Within transition-state theory on rev-vdW-DF2//r2SCAN+rVV10 (no better than guessing on published processes), the initial uptake of (2,4-dimethylpentadienyl)(ethylcyclopentadienyl)ruthenium after the inhibitor (dimethylamino)trimethylsilane (100 Pa; a layer with a one-molecule gap in each cell wherever it stays) on bare TiN(100) versus amorphous SiO2 with 4.1 OH per nm² (precursor at 10 Pa) (remark: this method missed its lab check on sticking probabilities; first steps on ideal surfaces, not a film's selectivity; one patch of a glass that a learned potential made; the limits are for a further step that takes 1 s or no time; the slab has a lower form; this approach missed its lab check on selectivity; uptake on SiO2 is rough; uptake on TiN(100) may be too high) is found to have a lower bound on log₁₀(r_TiN(100)/r_SiO₂) at 150 °C of 10.3, a lower bound on log₁₀(r_TiN(100)/r_SiO₂) at 250 °C of 6.9, an upper limit of log10 of the uptake rate on TiN(100) over that on SiO₂ at 150 °C of 13.5 and an upper limit of log10 of the uptake rate on TiN(100) over that on SiO₂ at 250 °C of 11.0.